Calculated properties

an isolated pair of neutral Re and Tl atoms, lowest electronic state found, head-on collision, by centre-of-mass energy by scalar-relativistic MP2 (remark: not checked against measurements) => internuclear separation at closest approach for E = 300 eV 1.033 angstrom